amorphous 2:1:1 indium-gallium-zinc oxide, Ga atom (neighbours O at 1.86, 1.87, 1.95, 1.95 and 1.97 Å; nearest metal In at 2.95 Å; 5.31 Å from the defect) at an O vacancy with one H 2.4 Å away (charge 0; as H on metal; the missing O was bonded to 1 In and 2 Ga; the metals nearest to the vacant site are In at 1.8 Å, In at 2.4 Å, Ga at 2.6 Å, Zn at 3.0 Å and Ga at 3.5 Å)
functional: r2SCAN
remark: not checked against measurements; a learned potential made the glass; this method's Ga and In couplings were 30 to 70% too small in two measured radicals; the isotropic part lacks core polarization; this form is never the stable one in HSE06
isotropic component of the ⁶⁹Ga hyperfine coupling tensor: 28.3 MHz
principal value of A(⁶⁹Ga) with the smallest magnitude: 26.8 MHz
principal ⁶⁹Ga hyperfine coupling constant of intermediate magnitude: 27.1 MHz
principal value of A(⁶⁹Ga) with the largest magnitude: 30.9 MHz